RuN2 in Pnnm, Cd substituting for Ru, 1 in 8 by r2SCAN+SOC => density of states within about 0.4 eV of the Fermi level 0.343 states/eV per atom
ZrIn2Ga in P4/mmm, tetragonal, neutral V_Ga, 32-atom cell by r2SCAN => density of states within about 0.4 eV of the Fermi level 0.418 states/eV per atom
Nb4W5Mo in P4/mmm, tetragonal, Ta_Nb (site 1 of 2), 25% Ta by LAK => density of states within about 0.4 eV of the Fermi level 0.612 states/eV per atom
ScSbSeTe2 in C2/m, monoclinic, neutral V_Se (next to 6 Sc), 30-atom cell by LDA => density of states within about 0.4 eV of the Fermi level 0.300 states/eV per atom
IrCoNi4Al6 in Fmm2, orthorhombic, Ga_Al (next to 6 Al, 2 Co, 2 Ir and 4 Ni), 1 in 12 by HSE06 => density of states within about 0.4 eV of the Fermi level 0.310 states/eV per atom
ζ-Cu10Sn3 in P63/m, hexagonal, Ga_Sn, 1 in 6 by HSE06 (remark: doubtful) => density of states within about 0.4 eV of the Fermi level 0.171 states/eV per atom
ScZrRuIr in F-43m, cubic by r2SCAN => density of states within about 0.4 eV of the Fermi level 0.298 states/eV per atom
VZn7 in Fm-3m, Hf substituting for V, 1 in 4 by HSE06 => density of states within about 0.4 eV of the Fermi level 0.270 states/eV per atom
Ca2Pd4Ga3Si in P-4m2, tetragonal by r2SCAN => density of states within about 0.4 eV of the Fermi level 0.443 states/eV per atom
Mg5AgZn2 in Fmmm, neutral Ag vacancy, 32-atom cell by PBEsol => density of states within about 0.4 eV of the Fermi level 0.336 states/eV per atom
fluorite-type CoSi2, Ti_Si, 1 in 16 by LDA => density of states within about 0.4 eV of the Fermi level 0.406 states/eV per atom
Ti2Al5 in I4/mmm, tetragonal by r2SCAN => density of states within about 0.4 eV of the Fermi level 0.654 states/eV per atom
TiNi4Cu in F-43m by vdW-DF3-opt1 => density of states within about 0.4 eV of the Fermi level 0.726 states/eV per atom
WTi2VO8 in Cmmm, orthorhombic, P_O (next to 2 Ti and 1 V), 1 in 16 by vdW-DF-cx (remark: not the ground state) => density of states within about 0.4 eV of the Fermi level 0.428 states/eV per atom, spin polarisation near the Fermi level 45.41 %, net spin moment of the cell 4.962 μB, largest spin moment on one atom 2.217 μB
A15 Nb3Al by HSE12s => density of states within about 0.4 eV of the Fermi level 1.069 states/eV per atom
La4AgZn3 in P4/mmm, Sc substituting for La (next to 4 Ag, 6 La and 4 Zn), 1 in 16 by r2SCAN+SOC => density of states within about 0.4 eV of the Fermi level 0.906 states/eV per atom
BaCuN in P42/mmc, tetragonal, La_Ba, 1 in 8 by PBEsol => density of states within about 0.4 eV of the Fermi level 0.224 states/eV per atom
ZrS in P4/nmm, tetragonal, La_Zr, 1 in 16 by HSE06 => density of states within about 0.4 eV of the Fermi level 0.455 states/eV per atom
TaNbC2 in R3m, P substituting for C (site 3 of 8), 12.5% P by r2SCAN+SOC => density of states within about 0.4 eV of the Fermi level 0.351 states/eV per atom
TiNi5Si in P4/mmm by PBEsol => density of states within about 0.4 eV of the Fermi level 0.375 states/eV per atom
Hf2RuSi2 in C2/m, monoclinic, neutral V_Hf (15-fold site), 30-atom cell by HSEsol => density of states within about 0.4 eV of the Fermi level 0.354 states/eV per atom
Ta7Mo in C2/m, Hf substituting for Ta (next to 8 Ta), 1 in 28 by rMS-RPBEl => density of states within about 0.4 eV of the Fermi level 1.188 states/eV per atom
ScHfP2 in I41/amd, tetragonal, Mo_Hf, 1 in 8 by MS-PBEl => density of states within about 0.4 eV of the Fermi level 0.309 states/eV per atom
YScSb2 in P-3m1, trigonal, neutral V_Y, 36-atom cell by LDA => density of states within about 0.4 eV of the Fermi level 0.320 states/eV per atom